* initially bare amorphous InGaZnO4, after adsorbing 3.4 HCl per nm², 1.16 nm² cell: r²SCAN+rVV10 (remark: a rebuilt layer, which a real surface needn't reach; from a provisional projection; one patch of a glass that a learned potential made) pre-modification mean ICOHP of the back bonds to O that survive, at surface In that becomes bonded to 1 added Cl -4.43 eV, avg. ICOHP (In–O back bonds, intact), after modification, surface In bound to 1 added Cl -3.67 eV
* rearranged bare monoclinic ZrO2(001) after adsorption of 16.8 HF/nm², 1.07 nm^2 surface supercell: r²SCAN+rVV10 (remark: a rebuilt layer, which a real surface needn't reach; from a provisional projection) pre-modification mean ICOHP of the back bonds to O that survive, at surface Zr that becomes bonded to 3 added F -4.19 eV, avg. ICOHP (Zr–O back bonds, intact), after modification, surface Zr bound to 3 added F -4.14 eV
* reconstructed hydroxylated (0001) surface of hexagonal La2O3, carrying OH groups, following adsorption of 5.0 HCl per nm², 1.20 nm^2 surface supercell: r²SCAN+rVV10 (remark: a rebuilt layer, which a real surface needn't reach; from a provisional projection) mean La–O back-bond ICOHP on the unmodified surface (bonds that stay intact, surface La later lifted and bonded to 1 added Cl) -2.87 eV, bond-averaged ICOHP after modification between a lifted surface La bound to 1 added Cl and the O neighbours to which it is still back-bonded -3.20 eV
* MgO(111) (hydroxylated, initial bridging OH: 13.1 nm⁻², OH replaced by F: 9.8 nm⁻²), 0.92 nm^2 surface supercell: r²SCAN+rVV10 (remark: from a provisional projection) pre-modification mean ICOHP of the back bonds to O that survive, at surface Mg that becomes bonded to 2 added F -1.39 eV, avg. ICOHP (Mg–O back bonds, intact), after modification, surface Mg bound to 2 added F -1.38 eV
* (001) face of fluorinated anatase TiO2 with terminal F at 4.7 nm⁻² and a HF coverage of 1.6 nm⁻², 1.28 nm^2 surface supercell: r²SCAN+rVV10 (remark: a rebuilt layer, which a real surface needn't reach; from a provisional projection) pre-modification mean ICOHP of the back bonds to O that survive, at surface Ti that becomes bonded to 1 added F -4.51 eV, avg. ICOHP (Ti–O back bonds, intact), after modification, surface Ti bound to 1 added F -4.31 eV